Simulation summary

ordered Hf₀.₅Zr₀.₅SnSe₄, 2D slab, +2.4% uniaxial strain in its plane, at right angles to a shortest lattice vector, other dimensions held by DFT-PBEsol => uniaxial stress as force per unit width (positive for tension) 1.230 N/m